First-principles data

At the rev-vdW-DF2 level, Ge2SiC (P-6m2, #187) (6 GPa) shows a volumetric mass density of 5.047 g/cm^3, a nearest-neighbor distance averaged over all atoms of 2.259 Å, a shortest Si nearest-neighbour distance of 2.300 Å, a longest Si bond length in the first coordination shell of 2.300 Å and a dilatation ΔV/V of -31.02 %.
According to LDA, RuPdNi2Ge4 (Pm, #6) has a DOS within ~0.2 eV of E_F of 0.323 states/eV per atom.
According to r²SCAN, V2GeSi3 (C2) has a volumetric mass density of 5.507 g/cm^3, a nearest-neighbor distance averaged over all atoms of 2.478 Å, a lattice parameter a of 4.570 Å, a lattice parameter b of 8.102 Å, a length of lattice vector c of 4.791 Å and a conventional unit cell angle β of 118.4 °.
According to PBE, Fe3Co2Ni (P2/m, #10) has a lattice parameter a of 6.253 Å, a lattice parameter b of 2.830 Å, a length of lattice vector c of 8.061 Å, a volumetric mass density of 8.291 g/cm^3, a nearest-neighbor distance averaged over all atoms of 2.444 Å and a conventional unit cell angle β of 104.9 °.
At the LDA level, InAlAsSb (R3m) shows an atomic volume of 27.9 Å³ per atom.
According to SevenNet-0+D3(BJ) (machine-learned potential), ferruccite (sodium fluoborate) (Cmcm, #63) has a heat of formation of -2.95 eV/atom. Measurements on NaBF4 (Cmcm) find a formation enthalpy of -1844.7 kJ/mol (298 K).
At the r²SCAN level, ZrNb7N8 (C2/m, #12) ((010) plane strained biaxially by +2%) shows a DOS within ~0.4 eV of E_F of 0.371 states/eV per atom.
At the mBJ level, YIn4N5 (I4/m, #87) (+1.5% (001) biaxial strain, out-of-plane dimension fixed) shows an electron band mass of 0.16 m_e.
At the r²SCAN level, CoRuNiSi6 (P3m1, #156) shows a DOS within ~0.2 eV of E_F of 0.314 states/eV per atom.
At the optB88-vdW level, CdHgBe2Se4 (P3m1, #156) shows an electron band mass of 0.09 m_e.
According to PBEsol, NiAgAl3 (P3m1) has a DOS within ~0.2 eV of E_F of 0.197 states/eV per atom.
At the AM05 level, ScInAlN3 (Imm2, #44) shows an electron band mass of 0.50 m_e.
At the PBE+D3(BJ) level, Sn4S5Se3 (P3m1, #156) ((0001) plane strained biaxially by +3%) shows an atomic volume of 24.4 Å³ per atom.
According to AM05, TaVO5 (P21/m, #11) (sheared by +4.5% between the [100] and [010] axes) has a theoretical energy gap of 1.48 eV.
According to PBE0@PBE, MgZnSe2 (P3m1, #156) ((0001) plane strained biaxially by -1.6%) has a theoretical minimum direct band gap of 3.422 eV.
According to PBE, delta1-molybdenum mononitride ((0001) plane strained biaxially by +3%) has a DOS within ~0.2 eV of E_F of 0.594 states/eV per atom, an average band velocity magnitude at E_F of 5.734 10⁵ m/s, a strain energy E_s of 33.78 meV atom⁻¹ and an avg. in-plane stress (+ = tension) of 16.87 GPa.
According to r²SCAN, Bi4O3S3 (P2/m) has an atomic volume of 20.8 Å³ per atom.
At the mBJ level, SnSi4C5 (Imm2, #44) ((001) plane strained biaxially by -0.5%) shows a theoretical energy gap of 1.59 eV.
At the PBEsol level, Ti4CN (I-4m2) (+1% biaxial strain in the (001) plane) shows a DOS within ~0.2 eV of E_F of 0.544 states/eV per atom, a strain energy E_s of 3.529 meV atom⁻¹ and an avg. in-plane stress (+ = tension) of 4.411 GPa.
At the PBE+D3(BJ) level, Ga4Te2SeS (P3m1) shows a nearest-neighbor distance averaged over all atoms of 2.502 Å, a lattice parameter a of 3.898 Å, a length of lattice vector c of 16.15 Å and an average nearest-neighbor distance at the 4-coordinate Ga site of 2.529 Å.
According to r²SCAN, HfWTi2O8 (Cmmm, #65) (-1% axial strain in the [100] direction) has a DOS within ~0.4 eV of E_F of 0.313 states/eV per atom, a spin polarization ratio near the Fermi energy of 71.52 %, a highest spin magnetic moment among all atomic sites of 0.581 μ_B, a strain energy E_s of 1.654 meV atom⁻¹ and an applied uniaxial stress (σ > 0 for tension) of -4.865 GPa.
According to PBEsol, ZrSi3C4 (P3m1, #156) has an atomic volume of 11.8 Å³ per atom.
According to r²SCAN, GeC (germanium carbide) (P3m1, #156) ((0001) plane strained biaxially by -4.5%) (remark: without LO-TO splitting) has a highest Γ-point phonon frequency of 829 1/cm.
According to SevenNet-0 (machine-learned potential), Fe2PtPd (Cmmm, #65) has a heat of formation of -0.17 eV/atom.
At the RPBE level, LaFeAl2O6 (Fm-3m) (remark: not the ground state) shows a heat of formation of -2.15 eV/atom.
At the HSE06@PBE level, a 2D slab of WS2 (tungsten disulphide) (+1.6% in-plane uniaxial strain perpendicular to the shortest lattice vector) shows a theoretical energy gap of 2.24 eV.
At the r²SCAN+D3(BJ) level, ZrSe2 (zirconium diselenide) (P42/nmc, #137) shows a heat of formation of -1.30 eV/atom.
At the SevenNet-0 (machine-learned potential) level, Zn2SnGeO6 (R3) (-0.8% biaxial strain in the (10-10) plane) shows a strain energy E_s of 1.233 meV atom⁻¹ and an avg. in-plane stress (+ = tension) of -2.303 GPa.
At the LDA level, ScGe2SbTe5 (P3m1) shows an electron band mass of 0.26 m_e.
At the PW91 level, a 2D slab of HfZrVSe6 (isotropic in-plane strain of +0.5%) (remark: doubtful) shows a work function of 5.53 eV.
At the PBEsol level, H4PF (P63mc, #186) shows an atomic volume of 22.1 Å³ per atom.
At the MACE-MPA-0+D3(BJ) (machine-learned potential) level, In4P2AsSb (P-42m) (remark: without LO-TO splitting) shows a highest Γ-point phonon frequency of 303 1/cm.